DFT results

| Compound | Case | Method | Remark | Result |
|---|---|---|---|---|
| LaZn on GaN(0001) | - | r2SCAN meta-GGA | - | interfacial energy 0.22 J/m2 |
| FeSi(110) [P213] covered by GeSe(001) [Pnma] | - | r2SCAN+rVV10 with HSE06 band edges | - | VBM of GeSe relative to FeSi -0.18 eV; CBM of GeSe relative to FeSi -0.30 eV |
| GaAs(110) [F-43m] covered by SiGe(110) [F-43m] | - | r2SCAN+rVV10 with HSE06 band edges | not checked against measurements | VBM of SiGe relative to GaAs 0.22 eV; CBM of SiGe relative to GaAs -0.08 eV |
| La5Si3/Si(001) interface, with Te segregated at the interface | - | r2SCAN with HSE06 band edges | this method failed its lab check | ΦBn 0.31 eV; ΦBp 0.81 eV |
| AlInP2(112) [P-4m2] [zincblende (110)]/CuAlSe2(110) [I-42d] interface, fit 2 | - | r2SCAN+rVV10 | - | work of separation 1.56 J/m2; smallest atom-to-atom distance between the two slabs 2.21 angstrom; interface dipole -0.18 eV |
| SiGe (Ge fraction 0.25)/SiGe (Ge fraction 0.375) heterojunction, coherently strained to (001)-oriented Si0.125Ge0.875 | - | HSE06 with spin–orbit coupling | - | CBM of Si0.625Ge0.375 relative to Si0.75Ge0.25 0.114 eV; VBM of Si0.75Ge0.25 relative to Si0.625Ge0.375 -0.053 eV; computed band gap Eg of Si0.75Ge0.25 0.624 eV; computed band gap Eg of Si0.625Ge0.375 0.685 eV |
| YNiSb(100) [F-43m] covered by BaTiO3(100) [Amm2] | - | r2SCAN+rVV10 with HSE06 band edges | - | VBM of BaTiO3 relative to YNiSb -3.46 eV; CBM of BaTiO3 relative to YNiSb -0.34 eV |
| crystalline NiOs–amorphous HfO2 interface, with 2 interfacial O atoms per nm² | - | r2SCAN meta-GGA | a learned potential made the glass; this method failed its lab check | EWF 4.889 eV |
| platinum contact on GaAs, Pt(001)/GaAs(001), with selenium on the arsenic site at the interface | 1.56 x 10^14 cm^-2 | r2SCAN meta-GGA | a lone dopant may differ; an idealized interface; this method failed its lab check on Si and Ge | site energy when replacing arsenic in the interior of GaAs, with the main interface site taken as zero 1.20 eV; relative energy when substituting for As in the 8th GaAs atomic layer (main interface site = 0) 0.89 eV; relative energy E_rel at the arsenic site in the 4th atomic plane of GaAs (main interface site as reference) 0.38 eV; energy at the As site in the second atomic layer of GaAs relative to the main interface site 0.00 eV |
| Ir(111) bonded to BaF2(111) | - | r2SCAN+rVV10 | this method failed a lab check: a work of adhesion's change between two substrates | work of separation 0.55 J/m2; adhesion energy Wad (capped at twice the metal's surface energy) 0.55 J/m2; contact angle 144 deg |
| Co(0001) [P63/mmc]/SrZrO3(100) [Pm-3m] | - | r2SCAN+rVV10 with HSE06 band edges | this method failed a lab check: a barrier's change between two metals on one substrate | ΦBn 2.13 eV; ΦBp 2.72 eV |
| S-doped type-A CoSi2/Si(111) interface (S on Si site) | 1.95 x 10^14 cm^-2 | HSE06 hybrid DFT | a nearly equal site gives another shift; the contact is strongly strained; a lone dopant may differ; an idealized interface; the same calculation in r2SCAN failed its lab check | energy difference ΔE for Si-site substitution in bulk-like Si, measured from the main interface site 0.26 eV; dopant energy on the Si lattice site in the third Si atomic layer from the interface, relative to the primary interface site 0.30 eV; substitutional impurity energy in the first atomic plane of silicon, referenced to the principal interfacial site 0.23 eV; relative energy E_rel at the silicon site in the 1st atomic plane of CoSi2 (main interface site taken as zero) 0.00 eV; energy at the Co site in the second atomic layer of CoSi2 relative to the main interface site -0.30 eV; site energy when replacing silicon in the interior of CoSi2, with the main interface site taken as zero 0.08 eV |
| MoO3(100) [Pnma]/PbTiO3(110) [Pm-3m] interface | - | r2SCAN+rVV10 | - | work of separation 0.27 J/m2; shortest nearest-neighbour distance across the interface 2.73 angstrom; interface dipole 0.72 eV |
| In0.25Al0.5625Ga0.1875N/AlGaN (Al fraction 0.4375) heterojunction, coherently strained to (0001)-oriented GaN | - | HSE06 with spin–orbit coupling | - | CBM of Al0.4375Ga0.5625N relative to In0.25Al0.5625Ga0.1875N 0.589 eV; computed band gap Eg of In0.25Al0.5625Ga0.1875N 3.202 eV; computed band gap Eg of Al0.4375Ga0.5625N 4.003 eV |
| OsSb2(010) [Pnnm] covered by Si(111) [Fd-3m] | - | r2SCAN+rVV10 with HSE06 band edges | - | VBM of Si relative to OsSb2 0.16 eV; CBM of Si relative to OsSb2 0.39 eV |
| monolayer SnSe on Ag(110) | - | r2SCAN+rVV10 with HSE06 band edges | this method failed a lab check: a barrier's change between two contacts, against spectra | ΦBn 0.598 eV; ΦBp 0.947 eV |